DFT results

[PBEsol + Landauer transport] Σ11 (113)[1-10] symmetric tilt grain boundary in fluorite NiSi2 (remark: the same calculation in r2SCAN missed its lab check on pure metals' clean boundaries): specific resistance = 2.40 fΩ m², mean electron reflection probability = 58.2 %, Landauer conductance per area = 0.2423 ×10¹⁵ S/m²
[r2SCAN + Landauer transport] junction of two C11b-phase WSi2(110) electrodes with interfacial F at an areal density of 7.1 atoms nm⁻², bottom layer named first, in-plane close-packed directions parallel (remark: this method missed its lab check on sharp joins of pure metals; an idealized interface; sensitive to the cell, as the crystal has few channels; a lower structure may exist): specific resistance = 12.6 fΩ m², mean electron reflection probability = 62.4 %, Landauer conductance per area = 0.04955 ×10¹⁵ S/m²
[PBEsol + Landauer transport] hcp Ru(0001) / 6 atomic planes of O-terminated rutile RuO2(100) / hcp Ru(0001) junction, stacking listed from the bottom, 12:5:12 coincidence supercell, up to 3% strain, close-packed rows aligned (remark: the same calculation in r2SCAN missed its lab check on sharp joins of pure metals; an idealized interface; a layer is distorted or partly rebuilt): specific resistance = 1.78 fΩ m², mean electron reflection probability = 75.1 %, Landauer conductance per area = 0.4228 ×10¹⁵ S/m²
[PBEsol + Landauer transport] the antiphase boundary on (0 0 1) with displacement vector 1/2[1 0 0] in fluorite CoSi2 (remark: the same calculation in r2SCAN missed its lab check on pure metals' clean boundaries): specific resistance = 1.18 fΩ m², mean electron reflection probability = 48.7 %, Landauer conductance per area = 0.4117 ×10¹⁵ S/m²
[r2SCAN + Landauer transport] the asymmetric 88° grain boundary (9 2 -1)/(-4 3 -19) in C11b MoSi2 (remark: this method missed its lab check on pure metals' clean boundaries; a form of nearly equal energy has another resistance; sensitive to the cell, as the crystal has few channels): specific resistance = 22.6 fΩ m², mean electron reflection probability (incident from the (9 2 -1) grain) = 70.7 %, mean electron reflection probability (incident from the (-4 3 -19) grain) = 76.2 %, Landauer conductance per area = 0.03255 ×10¹⁵ S/m²
[PBEsol + spin-orbit coupling + Landauer transport] the Σ29 (423)[11-2] symmetric tilt grain boundary in fcc Au (remark: the same calculation in r2SCAN missed its lab check): specific resistance = 0.363 fΩ m², mean electron reflection probability = 23.8 %, Landauer conductance per area = 0.6558 ×10¹⁵ S/m²
[LAK + Landauer transport] junction of (111)-oriented fcc rhodium with (110)-oriented C11b-phase WSi2, ordered bottom → top, 3:1 lateral supercell, strained ≤1.7%, close-packed directions in parallel (remark: the same calculation in r2SCAN missed its lab check on sharp joins of pure metals; an idealized interface; sensitive to the cell, as the crystal has few channels): specific resistance = 9.98 fΩ m², mean electron reflection probability (incident from the lower Rh) = 96.9 %, mean electron reflection probability (incident from the upper WSi2) = 45.2 %, Landauer conductance per area = 0.07118 ×10¹⁵ S/m²
[LAK + Landauer transport] CsCl-type NiAl(110)/6.9 N atoms per nm²/CsCl-type NiAl(110) junction, bottom layer named first, in-plane close-packed directions parallel (remark: the same calculation in r2SCAN missed its lab check on sharp joins of pure metals; an idealized interface; a lower structure may exist): specific resistance = 1.28 fΩ m², mean electron reflection probability = 56.7 %, Landauer conductance per area = 0.4441 ×10¹⁵ S/m²
[r2SCAN + Landauer transport] hcp Ti(0001) / Al-terminated θ-CuAl2(110) junction, ordered bottom → top, 3:1 lateral supercell, strained ≤3%, close-packed directions in parallel (remark: this method missed its lab check on sharp joins of pure metals; an idealized interface; may not be converged): specific resistance = 7.98 fΩ m², mean electron reflection probability (incident from the lower Ti) = 84.3 %, mean electron reflection probability (incident from the upper CuAl2) = 88.0 %, Landauer conductance per area = 0.1079 ×10¹⁵ S/m²
[LAK + Landauer transport] C54 TiSi2(001) / 2.6 O atoms per nm² / bcc Mo(110) junction, written from lowest layer to highest, supercell of 4:11 surface cells, strained by no more than 2%, each crystal's close-packed rows at 13° to those just beneath, a-axis shortest, c-axis longest (remark: the same calculation in r2SCAN missed its lab check on sharp joins of pure metals; an idealized interface): specific resistance = 2.18 fΩ m², mean electron reflection probability (incident from the lower TiSi2) = 47.6 %, mean electron reflection probability (incident from the upper Mo) = 74.5 %, Landauer conductance per area = 0.2800 ×10¹⁵ S/m²
[PBEsol + spin-orbit coupling + Landauer transport] the Σ13 (510)[001] symmetric tilt grain boundary in CsCl-type IrAl (remark: the same calculation in r2SCAN missed its lab check on pure metals' clean boundaries; the boundary changed form in its last relaxation): specific resistance = 6.76 fΩ m², mean electron reflection probability = 68.3 %, Landauer conductance per area = 0.1011 ×10¹⁵ S/m²
[PBEsol + Landauer transport] fcc Ir(111)/CsCl-type NiAl(110) interface, ordered bottom → top, 13:7 lateral supercell, strained ≤1.4%, close-packed directions in parallel (remark: the same calculation in r2SCAN missed its lab check on sharp joins of pure metals; an idealized interface): specific resistance = 0.742 fΩ m², mean electron reflection probability (incident from the lower Ir) = 65.1 %, mean electron reflection probability (incident from the upper NiAl) = 34.8 %, Landauer conductance per area = 0.6727 ×10¹⁵ S/m²